HSE06 ΔSCF on r2SCAN+rVV10 geometries predicts that a surface Hf atom (bonded to 6 O, and to N of the adsorbate; 3.2 Å below the adsorbate-free surface's top heavy atom) beside intact adsorbed SiH3(NMe2) on amorphous HfO2 with 6.7 OH per nm² (coverage 0.84 per nm²) (remark: its lab check passed, but had no case like this; one small patch, and a learned potential made the glass; less sure for a transition metal in a compound) has a Hf 4f7/2 core-level shift with respect to the substrate line of 0.26 eV.